Q: What does BEEF-vdW give for V_Mg (q = 0) in trigonal NiMg2O3 (space group P-3m1) (54-atom host supercell)?
A: The net spin moment of the cell is 16 μB and the largest spin moment on one atom is 1.542 μB.

Q: What does PET-OMat-S (machine-learned potential) give for the (100) surface of AgSn (space group I4/m) (15.9 Å film)?
A: The surface energy is 0.5 J/m2.

Task: estimate the DFT (r2SCAN) result for a neutral Mg vacancy in EuMg2Sb2 (space group P-3m1) (30-atom cell, from the pure elements).
Answer: formation energy 1.6 eV

Q: What does r2SCAN+SOC give for Nb_Ta (q = 0) (14-fold site) in tetragonal Mo2NbTa3 (space group P4/mmm) (24-atom cell, μi = μi(pure element)) (remark: doubtful: it includes the strain energy of another functional's geometry)?
A: The formation energy is 0.1 eV.